Calculated properties

With r2SCAN, we obtain for Cu₄Au₄Ga (space group I4/mmm) an average interband contribution to Im(ε) in the 800–2500 nm range of 32.
With r2SCAN, we obtain for La₂Ni₂Ru (space group C2/c) an average interband contribution to Im(ε) in the 800–2500 nm range of 36.
Calculations on Ba₃Ga₄Sn₄ (space group Immm) with r2SCAN yield an average interband contribution to Im(ε) in the 800–2500 nm range of 22.
Calculations on Rb₄AuO (space group Cmcm) with r2SCAN+rVV10 yield an average interband contribution to Im(ε) in the 800–2500 nm range of 5.1.
Calculations on Rh₄Pt₃Sn (space group C2/m) with r2SCAN yield an average interband contribution to Im(ε) in the 800–2500 nm range of 85.
Calculations on SrAu₅In (space group I4̄m2) with r2SCAN yield an average interband contribution to Im(ε) in the 800–2500 nm range of 42.
With r2SCAN, we obtain for Y₃Ni₂In₄ (space group P6̄) an average interband contribution to Im(ε) in the 800–2500 nm range of 28.
Calculations on La₄Ga₃ (space group R3̄) with r2SCAN yield an average interband contribution to Im(ε) in the 800–2500 nm range of 44.